Computed values

At the harmonic transition-state theory on r2SCAN+rVV10//rev-vdW-DF2 level, decomposition of adsorbed Ru(CH2CHCHCH2)(CO)3 to adsorbed Ru(CO)3 and adsorbed CH2CHCHCH2 on Ru(0001) with 10.1 preadsorbed H atoms per nm² (surface cell area 1.59 nm²) (remark: the same calculation in rev-vdW-DF2 missed its lab check on clean surfaces' barriers; a ligand is bound by another atom than usual; the barrier may be too high, as the path starts above the reactants' lowest state; the search may have missed a lower arrangement of the layer; no saddle was found on the path; may be too fast, as any rise to the separated fragments isn't counted) shows a log10(kf/s⁻¹) at 200 °C of 3.8, a log10(kf/s⁻¹) at 300 °C of 5.7 and a log10(kf/s⁻¹) at 400 °C of 7.1.
At the harmonic transition-state theory on rev-vdW-DF2 level, the elementary step SiH2Cl2* → SiHCl2* + H* on the F-precovered (5.1 per nm²) Si-terminated IrSi(011) surface, axes b < a < c (surface cell area 1.57 nm²) (remark: this method missed its lab check on clean surfaces' barriers; it may split as it lands) shows a log10(kf/s⁻¹) at 200 °C of 10.9, a log10(kf/s⁻¹) at 300 °C of 11.1 and a log10(kf/s⁻¹) at 400 °C of 11.3.
At the harmonic transition-state theory on rev-vdW-DF2 level, the surface step MoO2Cl2* + B* → MoO2Cl* + BCl* on an Mo(321) slab carrying 16.2 preadsorbed B atoms per nm² (surface cell area 1.11 nm²) (remark: this method missed its lab check on clean surfaces' barriers; it may split as it lands; the barrier may be far too high, as the path may not begin at the reactant's lowest pose; the surface itself rearranges; the layer rearranges into a higher form than its reference, and a lower one may exist; the search may have missed a lower arrangement of the layer; may be too fast, as any rise to the separated fragments isn't counted) shows a base-10 logarithm of the per-site forward rate constant in s⁻¹ at 200 °C and unit coverages of -2.0, a base-10 logarithm of the per-site forward rate constant in s⁻¹ at 300 °C and unit coverages of 0.6 and a base-10 logarithm of the per-site forward rate constant in s⁻¹ at 400 °C and unit coverages of 2.5.
At the harmonic transition-state theory on rev-vdW-DF2 level, the reaction CH2OH* → HCHO* + H* on Ir(100) (remark: this method missed its lab check on barriers) shows a log10(kf/s⁻¹) at 200 °C of 8.9, a log10(kf/s⁻¹) at 300 °C of 9.6, a log10(kf/s⁻¹) at 400 °C of 10.1 and a log₁₀(k_−1/s⁻¹), reverse step, per site with θ = 1 for each reacting adsorbate, T = 300 °C of 5.0.
At the harmonic transition-state theory on optB88-vdW//rev-vdW-DF2 level, the reaction Rh(acac)(cod)* → Rh(cyclo[CCH2CH2CHCHCH2CH2CH])(acac)* + H* on Rh(211) precovered with 11.2 H per nm² (1.78 nm² cell, acac: acetylacetonate, cod: 1,5-cyclooctadiene) (remark: the same calculation in rev-vdW-DF2 missed its lab check on clean surfaces' barriers; may be too fast, as any rise to the separated fragments isn't counted) shows a log10(kf/s⁻¹) at 200 °C of 12.6, a log10(kf/s⁻¹) at 300 °C of 12.8, a log10(kf/s⁻¹) at 400 °C of 12.8 and a decadic logarithm of the reactive sticking coefficient at 300 °C in the absence of blocking by the layer of 0.0.
According to harmonic transition-state theory on optB88-vdW//rev-vdW-DF2, the reaction H2* + Br* → HBr* + H* on Sc/Si-terminated ScSi(010) (axes c < a < b) (remark: the same calculation in rev-vdW-DF2 missed its lab check on barriers; probably too high; no saddle, and the path may rise further) has a base-10 logarithm of the per-site forward rate constant in s⁻¹ at 200 °C and unit coverages of -9.4, a base-10 logarithm of the per-site forward rate constant in s⁻¹ at 300 °C and unit coverages of -5.6 and a base-10 logarithm of the per-site forward rate constant in s⁻¹ at 400 °C and unit coverages of -3.0.
At the harmonic transition-state theory on optB88-vdW//rev-vdW-DF2 level, the formation of SiH3SiH2SiH2* and H* from Si3H8* on the Ni/Si-terminated NiSi(111) slab with CH2CHCH2 preadsorbed at a surface density of 1.7 nm⁻² (surface cell area 1.16 nm²) (remark: the same calculation in rev-vdW-DF2 missed its lab check on clean surfaces' barriers; the saddle has no imaginary mode on a rigid slab; the saddle is mainly another motion than the bond's breaking) shows a log10(kf/s⁻¹) at 200 °C of 10.6, a log10(kf/s⁻¹) at 300 °C of 10.9, a log10(kf/s⁻¹) at 400 °C of 11.1 and a log₁₀(k_−1/s⁻¹), reverse step, per site with θ = 1 for each reacting adsorbate, T = 300 °C of 1.3.
At the harmonic transition-state theory on r2SCAN+rVV10//rev-vdW-DF2 level, the reaction CH2CH* → CH2* + CH* on Al-terminated Ni2Al3(10-11) (remark: the same calculation in rev-vdW-DF2 missed its lab check on barriers) shows a log10(kf/s⁻¹) at 200 °C of 3.0, a log10(kf/s⁻¹) at 300 °C of 4.9, a log10(kf/s⁻¹) at 400 °C of 6.3 and a log₁₀(k_−1/s⁻¹), reverse step, per site with θ = 1 for each reacting adsorbate, T = 300 °C of -7.0.
At the harmonic transition-state theory on rev-vdW-DF2 level, the reaction iPr-amd* → CH3CH(CH3)NCCH3* + CH3CH(CH3)N* on Al/Cu-terminated θ-CuAl2(101) (iPr-amd: N,N'-diisopropylacetamidinate) (remark: this method missed its lab check on barriers) shows a log10(kf/s⁻¹) at 200 °C of 0.2, a log10(kf/s⁻¹) at 300 °C of 2.2, a log10(kf/s⁻¹) at 400 °C of 3.6 and a log₁₀(k_−1/s⁻¹), reverse step, per site with θ = 1 for each reacting adsorbate, T = 300 °C of -2.0.
At the harmonic transition-state theory on rev-vdW-DF2 level, the reaction Zr(CH3C(CH2)CH3)F3* → ZrF3* + CH3C(CH2)CH3* on Al-terminated D023-ZrAl3(110) (remark: this method missed its lab check on barriers) shows a log10(kf/s⁻¹) at 200 °C of -0.4, a log10(kf/s⁻¹) at 300 °C of 1.9, a log10(kf/s⁻¹) at 400 °C of 3.6 and a log₁₀(k_−1/s⁻¹), reverse step, per site with θ = 1 for each reacting adsorbate, T = 300 °C of 6.3.
According to harmonic transition-state theory on rev-vdW-DF2, Al–N(CH3)2 bond scission in surface-bound Al(N(CH3)2)3, yielding Al(N(CH3)2)2* and N(CH3)2*, on Al/Ni-terminated NiAl(110) with a coadsorbed CH2CHCH2 layer of 3.0 per nm² (surface cell area 1.64 nm²) (remark: this method missed its lab check on clean surfaces' barriers; the layer rearranges into a higher form than its reference, and a lower one may exist; may be too fast, as any rise to the separated fragments isn't counted) has a log10(kf/s⁻¹) at 200 °C of 3.8, a log10(kf/s⁻¹) at 300 °C of 5.5, a log10(kf/s⁻¹) at 400 °C of 6.8 and a decadic logarithm of the reactive sticking coefficient at 300 °C in the absence of blocking by the layer of -0.1.
According to harmonic transition-state theory on RPBE//rev-vdW-DF2, the reaction CH2N* → HCN* + H* on Si-terminated Mo3Si(110) precovered with 17.7 Si per nm² (1.35 nm² cell) (remark: the surface itself rearranges; the layer rearranges into a higher form than its reference, and a lower one may exist; the search may have missed a lower arrangement of the layer) has a log10(kf/s⁻¹) at 200 °C of -0.1, a log10(kf/s⁻¹) at 300 °C of 2.3 and a log10(kf/s⁻¹) at 400 °C of 4.0.
According to harmonic transition-state theory on RPBE//rev-vdW-DF2, the reaction ScCp3* → Sc(cyclo[CCHCHCHCH])Cp2* + H* on Al/Sc-terminated Al3Sc(111) precovered with 6.9 CH3 per nm² (surface cell area 2.03 nm²) (remark: the surface itself rearranges; the layer rearranges into a higher form than its reference, and a lower one may exist; may be too fast, as any rise to the separated fragments isn't counted; the reactant is unbound in this method, so this means little) has a log10(kf/s⁻¹) at 200 °C of -11.5, a log10(kf/s⁻¹) at 300 °C of -7.5 and a log10(kf/s⁻¹) at 400 °C of -4.6.
According to harmonic transition-state theory on optB88-vdW//rev-vdW-DF2, the reaction Ti(N(CH3)2)3(Cp)* → Ti(N(CH3)2)3* + (Cp)* on Si-terminated C54-TiSi2(111) precovered with 2.8 (Cp) per nm² (surface cell area 1.82 nm²) (remark: the same calculation in rev-vdW-DF2 missed its lab check on clean surfaces' barriers; may be too fast, as any rise to the separated fragments isn't counted) has a log10(kf/s⁻¹) at 200 °C of -16.0, a log10(kf/s⁻¹) at 300 °C of -11.3, a log10(kf/s⁻¹) at 400 °C of -8.0 and a decadic logarithm of the reactive sticking coefficient at 300 °C in the absence of blocking by the layer of -21.5.
According to harmonic transition-state theory on rev-vdW-DF2, the elementary step CH2CHCCH* → CH2CHCC* + H* at the Si/Ti-terminated (0001) surface of Ti5Si3 (remark: this method missed its lab check on barriers; the program warned about an electronic state) has a log10(kf/s⁻¹) at 200 °C of -0.4, a log10(kf/s⁻¹) at 300 °C of 2.0, a log10(kf/s⁻¹) at 400 °C of 3.7, a log₁₀(k_−1/s⁻¹), reverse step, per site with θ = 1 for each reacting adsorbate, T = 300 °C of -2.5 and a log10 of the reaction probability per incident gas molecule at 300 °C of 0.0.
At the harmonic transition-state theory on rev-vdW-DF2 level, the CH2CHO + O → CH2CO + OH reaction with all species adsorbed on Pt(111) (remark: this method missed its lab check on barriers) shows a base-10 logarithm of the per-site forward rate constant in s⁻¹ at 200 °C and unit coverages of 2.5, a base-10 logarithm of the per-site forward rate constant in s⁻¹ at 300 °C and unit coverages of 4.5, a base-10 logarithm of the per-site forward rate constant in s⁻¹ at 400 °C and unit coverages of 5.9 and a log₁₀(k_−1/s⁻¹), reverse step, per site with θ = 1 for each reacting adsorbate, T = 300 °C of -1.3.
At the harmonic transition-state theory on r2SCAN+rVV10//rev-vdW-DF2 level, the decomposition of surface-bound CH3OH to surface-bound CH2OH and H on Si-terminated ZrSi2(021) (c < a < b) (remark: the same calculation in rev-vdW-DF2 missed its lab check on barriers) shows a log10(kf/s⁻¹) at 200 °C of -1.9, a log10(kf/s⁻¹) at 300 °C of 0.5, a log10(kf/s⁻¹) at 400 °C of 2.2, a log₁₀(k_−1/s⁻¹), reverse step, per site with θ = 1 for each reacting adsorbate, T = 300 °C of -6.8 and a log10 of the reaction probability per incident gas molecule at 300 °C of -9.1.